Tris(dimethylamino)silane adsorbed on methylated a-SiO2 representing SiOCH, with surface densities of 2.8 nm⁻² for Si-CH3 and 1.4 nm⁻² for OH (1.45 nm² periodic slab model) was studied in transition-state theory on optB88-vdW//r2SCAN+rVV10 (remark: not checked against measurements; one patch of a glass that a learned potential made; the slab may have a lower form), where its Arrhenius activation energy Ea,des for desorption of the intact molecule, T = 250 °C equals 0.96 eV, its common logarithm of k_des in s⁻¹ for the molecularly adsorbed species leaving intact at 150 °C equals 7.1, its common logarithm of k_des in s⁻¹ for the molecularly adsorbed species leaving intact at 250 °C equals 9.3, its common logarithm of k_des in s⁻¹ for the molecularly adsorbed species leaving intact at 350 °C equals 10.7 and its common logarithm of k_des in s⁻¹ for the molecularly adsorbed species leaving intact at 450 °C equals 11.8.

Within r2SCAN, Re at the Σ5 (001) twist grain boundary in bcc Mo (one solute atom per 0.99 nm²) (remark: not checked against measurements) is found to have a segregation energy to the free surface, referenced to a substitutional solute in bulk Mo, without solute migration to another surface site after cleavage (negative favours segregation) of -0.01 eV.

Within LAK on r2SCAN geometries, an O atom (bonded to 1 In and 2 Ga at 1.83 to 2.14 Å) in a-InGaZnO4 at a low density of 5.24 g/cm³ (melt-quench model no. 4, without defects) (remark: such values missed their lab check; a learned potential made the glass) is found to have a C_Q(¹⁷O) of 3.51 MHz.

Within r2SCAN, AlN (P63mc) (wurtzite structure, in tension along [2-1-13], other stresses relaxed) is found to have a Young's modulus E in the linear elastic regime of 320 GPa.

Within scalar-relativistic r2SCAN, a two-atom system of uncharged B and N in free space (lowest-lying state found, classical elastic scattering, repulsive part of the interaction, B initially at rest, vs. N lab kinetic energy) (remark: not checked against measurements) is found to have a nuclear stopping cross-section εn at an incident energy of 230 eV of 126 eV Å², a nuclear stopping cross-section εn at an incident energy of 689 eV of 170 eV Å², a nuclear stopping cross-section εn at an incident energy of 2296 eV of 197 eV Å² and a nuclear stopping cross-section εn at an incident energy of 6887 eV of 186 eV Å².

the surface reaction Ti(NH2)F3_ads → TiF3_ads + NH2_ads at the N/Ti-terminated (100) surface of TiN was studied in harmonic transition-state theory on RPBE//rev-vdW-DF2, where its log10 of the forward rate constant in s⁻¹ at 200 °C equals -4.7, its log10 of the forward rate constant in s⁻¹ at 300 °C equals -1.4, its log10 of the forward rate constant in s⁻¹ at 400 °C equals 0.9 and its log10 of the site-normalized backward rate constant in s⁻¹ at unit coverages, 300 °C equals 10.3.

The etch step (*Si)2(*SiF)SiF → (*Si)2SiF2 + *Si (F moving from its neighbour; once the site has reacted with 1 F2) on clean Si(100) p(2×2) with asymmetric dimers (in-plane supercell area: 1.18 nm2) was studied in transition-state theory on r2SCAN+rVV10 (remark: this method missed its lab check on barriers), where its log10[k(25 °C)/s⁻¹] for crossing the barrier equals -19.2, its log10[k(250 °C)/s⁻¹] for crossing the barrier equals -5.3 and its log10[k(600 °C)/s⁻¹] for crossing the barrier equals 2.1.

Atomic site-swapping disorder in MoSi2 (I4/mmm) (direction-averaged, atomic motion neglected, long-range order 0.90, ordered limit 1, random limit 0) was studied in LDA + Kubo-Greenwood on PBEsol geometries (remark: not checked against measurements; the true value may be far higher, owing to localization; the host has few or slow carriers, so it may be off severalfold; run without spin, though such a defect may be magnetic), where its residual resistivity ρ0 equals 419 μΩ·cm.

Within CCSD(T)//ωB97X-D3(BJ), SiH3NSiH2⁺ formation from gas-phase NSi2H6 (e⁻ + NSi2H6 → SiH3NSiH2⁺ + H + 2e⁻) (parent molecule: disilylaminyl radical) (remark: not checked against measurements) is found to have a 0 K thermochemical threshold energy of 10.60 eV.

Within r2SCAN, an intact N2 molecule in the interstitial space of amorphous In–Ga–Zn oxide (In/Ga/Zn = 4/2/3) (net charge 0, intact N2 molecule, not metal-bound at either N) (remark: a learned potential made the glass) is found to have a d(N–N) of 1.096 Å, a highest harmonic frequency from a partial Hessian of the defect atoms only of 2355 cm^-1 and a Bader charge averaged over those N atoms of -0.06 e.

Al(N(CH₃)₂)2Cl/Al₃Ta(110) (Al-terminated) was studied in r2SCAN+rVV10//rev-vdW-DF2 (remark: the same calculation in rev-vdW-DF2 missed its lab check on binding energies), where its adsorption free energy in the harmonic approximation at 200 °C and 10 Pa equals -1.73 eV, its adsorption free energy in the harmonic approximation at 300 °C and 10 Pa equals -1.41 eV and its adsorption free energy in the harmonic approximation at 400 °C and 10 Pa equals -1.09 eV.

an isolated pair of neutral Mg and Lu atoms (lowest electronic state found, relative to the separate atoms) was studied in scalar-relativistic LDA (remark: not checked against measurements), where its energy relative to the separated atoms at R = 0.25 Å equals 8121.6 eV, its energy relative to the separated atoms at R = 0.3 Å equals 5174.6 eV, its energy relative to the separated atoms at R = 0.35 Å equals 3424.5 eV, its energy relative to the separated atoms at R = 0.4 Å equals 2364.0 eV, its energy relative to the separated atoms at R = 0.45 Å equals 1685.5 eV and its energy relative to the separated atoms at R = 0.5 Å equals 1224.7 eV.

Within r2SCAN+rVV10, one Sb atom on a suspended graphene membrane with a four-atom pore made by removing one C and the three atoms bonded to it (remark: not checked against measurements; leaving the opening costs more) is found to have a ΔE‡ for passage through the sheet, relative to the landing site of 1.89 eV.

The reaction C2H5O* → C2H4 + O* + H* at a full inhibitor layer of ethanol (bound by EtOH + OH* → C2H5O* + H2O; 4.5 per nm²) on hydroxylated monoclinic ZrO2(-111), with 4.5 bridging OH per nm² (1.33 nm² cell) was studied in transition-state theory on rev-vdW-DF2//r2SCAN+rVV10 (remark: r2SCAN+rVV10 missed its lab check on layers' densities and losses), where its activation energy of the forward reaction from the local Arrhenius slope at 250 °C equals 1.64 eV, its log10[k₊ (s⁻¹)] for the forward reaction at 250 °C equals -3.0 and its base-10 logarithm of the reverse rate coefficient in s⁻¹ at 250 °C equals 5.0.

W3Ni2N (P4132) (r2SCAN-optimized geometry) was studied in HSE06 + Boltzmann transport with a constant mean free path (remark: the same calculation in r2SCAN missed its lab check), where its ordinary Hall coefficient R0 in the weak-field limit at 295 K (negative for electron-like carriers) equals 5.66 ×10⁻¹⁰ m³/C.

single Cr atom on freestanding monolayer 1H-WSe2 with one W and three adjacent Se atoms removed from the upper face (as-landed position, atom supplied from below) was studied in r2SCAN+rVV10 (remark: this method missed its lab check), where its out-of-plane position relative to the sheet center plane equals -0.35 Å.

The initial uptake of tricarbonyl(trimethylenemethane)ruthenium after the inhibitor butanethiol (100 Pa; a layer with a one-molecule gap in each cell wherever it stays) on clean TiN(100) versus NH2/NH-terminated amorphous Si3N4 (4.3 and 4.3 nm⁻², respectively) (precursor pressure of 10 Pa) was studied in transition-state theory on rev-vdW-DF2//r2SCAN+rVV10 (no better than guessing on published processes) (remark: this method missed its lab check on sticking probabilities; first steps on ideal surfaces, not a film's selectivity; one patch of a glass that a learned potential made; the limits are for a further step that takes 1 s or no time; the slab has a lower form; this approach missed its lab check on selectivity; uptake on TiN(100) is rough), where its lower bound on log₁₀(r_TiN(100)/r_Si3N4) at 150 °C equals -26.4, its lower bound on log₁₀(r_TiN(100)/r_Si3N4) at 250 °C equals -21.7, its lower bound on log₁₀(r_TiN(100)/r_Si3N4) at 350 °C equals -18.5, its upper limit of the base-10 logarithm of the uptake rate on TiN(100) relative to Si3N4 at 150 °C equals -21.2, its upper limit of the base-10 logarithm of the uptake rate on TiN(100) relative to Si3N4 at 250 °C equals -16.2 and its upper limit of the base-10 logarithm of the uptake rate on TiN(100) relative to Si3N4 at 350 °C equals -13.9.

A Zn atom (neighbours O at 1.91, 1.93, 1.98 and 2.08 Å; nearest metal Zn at 2.87 Å) in amorphous 2:2:1 indium-gallium-zinc oxide (melt-quench model no. 1, without defects) was studied in HSE06 ΔSCF on r2SCAN geometries (remark: not checked against measurements; a learned potential made the glass), where its Zn 2p core-level binding energy shift relative to the Zn average in the defect-free film equals 0.22 eV.

Within r2SCAN, the bcc Ta(110) / Si-terminated fluorite CoSi2(111) junction (listed from the bottom up, matched at 8:5 surface cells, strained by up to 0.8%, each crystal's close-packed rows turned from the last one's by 25°) (remark: an idealized interface) is found to have an interlayer spacing between the lower Ta and the upper CoSi2 of 2.08 Å, a d_min(Ta–Si) across the lower Ta/upper CoSi2 interface of 2.45 Å and a d_min(Ta–Co) across the lower Ta/upper CoSi2 interface of 2.79 Å.

Within PBEsol, polar orthorhombic (Pca21) HfO2 with Si on 6.25% of the cation sites (coherently strained (001) film, -3% biaxial, disorder represented by one Hf30Si2O64 quasirandom cell, single ferroelectric domain, 1-axis long, 3-axis parallel to the fluorite-referenced polarization) (remark: not checked against measurements) is found to have a piezoelectric coefficient e31 of -0.70 C/m², a piezoelectric coefficient e32 of -1.57 C/m², a piezoelectric coefficient e15 of 0.04 C/m² and a piezoelectric coefficient e24 of 0.86 C/m².

Bis(ethylcyclopentadienyl)ruthenium adsorbed on a full inhibitor layer of (dimethylamino)trimethylsilane (bound by SiMe3(NMe2) + H* → SiC3H9* + C2H7N; 3.4 per nm²), less one molecule per cell, on amorphous TiO2 with 4.1 OH per nm² (1.46 nm² cell, gas at 10 Pa) was studied in transition-state theory on HSE06-D3(BJ)//r2SCAN+rVV10 (remark: not checked against measurements; one patch of a glass that a learned potential made; with estimated vibrations), where its log10 of the equilibrium site occupancy (fraction of sites) by the intact molecule at 250 °C, neglecting reactions equals -5.1.

A Zn atom (bonded to 5 O; to 4 O without the defect; 2.40 Å from the defect) at an O vacancy holding two H (charge +2; as one H on metal and a hydroxyl; the missing O was bonded to 4 Zn; nearest metals Zn at 2.0 Å, Zn at 2.3 Å, Zn at 2.3 Å, Zn at 2.3 Å and Zn at 3.5 Å) in amorphous 1:1:4 indium-gallium-zinc oxide was studied in LAK on r2SCAN geometries (remark: such values missed their lab check; a learned potential made the glass), where its electric quadrupole interaction constant C_Q(⁶⁷Zn) equals 27.5 MHz.

Within RPBE//rev-vdW-DF2, splitting of chemisorbed CH3C(CH2)NCCH3 into adsorbed CH3CNC(CH2)CH2 and a hydrogen adatom on Al-terminated θ-CuAl2(001) is found to have a transition-state energy relative to the adsorbed reactant of 1.32 eV.

Within r2SCAN+rVV10//rev-vdW-DF2, the reaction Ru(C2H5)(CO)2* → Ru(C2H5)(CO)* + CO* on Ru(0001) (remark: this method puts whole depositions too far uphill) is found to have an energy change of the surface reaction, each species adsorbed on its own of -0.09 eV.

A Zn atom (bonded to 4 O at 1.93 to 2.05 Å) (the highest in coupling of 3 such) in amorphous In-Zn-O with In:Zn = 1:5 (melt-quench model no. 2, without defects) was studied in LAK on r2SCAN geometries (remark: such values missed their lab check; a learned potential made the glass; the sign means little, as η is near 1), where its electric quadrupole interaction constant C_Q(⁶⁷Zn) equals 25.5 MHz.

Al (Fm-3m) (r2SCAN structure) was studied in r2SCAN, where its areal ballistic conductance for transport normal to the (001) plane equals 1.47 ×10¹⁵ S/m², its areal ballistic conductance for transport normal to the (110) plane equals 1.37 ×10¹⁵ S/m² and its areal ballistic conductance for transport normal to the (111) plane equals 1.40 ×10¹⁵ S/m².

An O atom (bonded to 4 In; 2.92 Å from the defect) at an O vacancy holding two H (charge 0; as two H on metals; the missing O was bonded to 1 In and 2 Ga; nearest metals Ga at 1.8 Å, In at 2.2 Å, Ga at 2.5 Å, Ga at 2.9 Å and Ga at 3.5 Å) in amorphous In-Ga oxide (In:Ga = 3:1) was studied in r2SCAN (remark: such values missed their lab check; a learned potential made the glass; the sign means little, as η is near 1), where its C_Q(¹⁷O) equals 2.71 MHz and its EFG asymmetry parameter η equals 0.94.

Within rev-vdW-DF2, SiH3(NMe2) adsorbed on bare θ-TaN(0001), ending in Ta (molecular adsorbate, areal density 1.12 nm⁻²) (remark: the same calculation in r2SCAN+rVV10 missed its lab check; the surface is metastable, as it has a lower form; at best metastable, as a reacted form is lower in r2SCAN+rVV10) is found to have an adsorption energy E_ads (negative = exothermic) of -3.51 eV.

cubic In2O3 (space group Ia-3) in which Ge replaces 3.12% of the In atoms (9.5×10²⁰ cm⁻³) (neutral impurity under periodic boundary conditions, site surrounded by 6 O, site-symmetry group -3, cell held at the undoped r2SCAN lattice, without spin-orbit coupling) was studied in r2SCAN (remark: not checked against measurements; another form is close in energy, and other methods may prefer it), where its band velocity at EF normalised to the undoped value after correction for band folding by the dopant array equals 0.99, its spectral weight of the unfolded band at the Fermi surface equals 97 %, its Ge-projected weight of the band at EF equals 2.3 % and its wavefunction weight of the undoped band on the replaced atom at kF equals 1.8 %.

Al(Me-amd)(CH3)/Al3Sc(111) (Al/Sc termination) (Me-amd: N,N'-dimethylacetamidinate) was studied in rev-vdW-DF2 (remark: this method missed its lab check), where its formation energy (reference phases: Al(s), CH4(g), NH3(g), H2(g)) equals 2.78 eV.

cleavage of hydrogen from surface-bound SiH3CH3, with SiH2CH3 and H both staying adsorbed, on NiSi2(111) terminated by silicon was studied in rev-vdW-DF2, where its dTS(Si-H), breaking bond equals 1.76 Å, its imaginary frequency of the transition state (magnitude, rigid slab) equals 557 cm^-1, its total net Bader charge of the adsorbed species in the TS geometry equals -0.19 e and its ZPE correction to Ea,fwd equals -0.07 eV.

Within r2SCAN+rVV10, one Sn atom on free-standing monolayer 1H-MoS2 with three empty S columns about one ring (where it lands, in a periodic sheet of 75 atoms) is found to have an E_HOMO vs. vacuum level on the side with the atom of -5.85 eV and an E_LUMO − E_vac (atom side) of -4.91 eV.